Computed values

Crystal & System & Functional & Remark & Quadrupole coupling C_Q of ⁷¹Ga [MHz] & Field-gradient asymmetry η \\
\hline
InGaZnO$_4$ (amorphous, low density, 4.75 g/cm³) & Ga atom (neighbours O at 1.83, 1.92, 1.92 and 2.06 Å; H at 1.71 Å; nearest metal Zn at 2.89 Å; 1.71 Å from the defect) at interstitial H (charge -1; as H on metal; nearest metals Ga at 1.7 Å, In at 2.0 Å, In at 2.4 Å, In at 3.2 Å and Ga at 3.4 Å) & HSE06 on r2SCAN geometries & such values missed their lab check; a learned potential made the glass; usually not the lowest form at this charge & 16.0 & 0.81 \\